DFT results

Within r2SCAN+rVV10, a 2-atom Cu cluster on Si(111), with one H on each top Si atom (lowest heaped or upright form) is found to have a min. d(Cu–Cu), intracluster of 2.24 angstrom, a nearest-neighbor distance to a surface Si atom of 2.34 angstrom, a m_s of the cluster (Hirshfeld, net) of 0.0 Bohr magnetons and an adhesion energy relative to the free cluster frozen in its supported geometry (positive = bound) of 1.68 eV.